Computed values

vacuum-separated Hf₀.₅Zr₀.₅O₂ (100) slab containing 8 cation planes and constructed from the tetragonal structure (space group P42/nmc), indexed on a 3.6 × 3.6 × 5.2 Å cell, Hf and Zr in alternate planes, with 1 × (O added as a peroxide) on each face per 37 Å² cell | one-shot HSE06 on r2SCAN+rVV10 orbitals and geometries (remark: not checked against measurements; the bare film is only metastable; it may have no barrier to the lower form; only metastable) | energy change from the bare film (per O added as a peroxide, taking up O2, negative if favorable) 0.223 eV | change in ionisation energy from the bare film (from the bulk band edge, mean of both faces) -0.22 eV
a free-standing (001) film of 6 cation layers cut from non-polar orthorhombic (Pbcn) ZrO2, indexed on a 5.0 × 5.6 × 5.2 Å cell, with 1 H2O taken up on each face per 28 Å² cell | HSE06 on r2SCAN+rVV10 geometries (remark: the same calculation in r2SCAN+rVV10 missed its lab check; the Pbcn crystal isn't quite a minimum; it may have no barrier to the lower form; rough, as the bare film leaves this phase; only metastable) | energy change from the bare film (per H2O taken up, negative if favorable) -1.452 eV
free-standing (011) slab of polar orthorhombic (Pca21) HfO₂ with 4 cation layers, polar axis c, with 1 × (F⁻ added on the positive face and O replaced by F on the negative face) per 37 Å² cell | r2SCAN+rVV10 (remark: not checked against measurements; the bare film is only metastable) | energy change from the bare film (per pair of charges put on the faces, taking up HF and giving off H2O, negative if favorable) -4.463 eV | change in ionisation energy from the bare film (from the bulk band edge, mean of both faces) 1.06 eV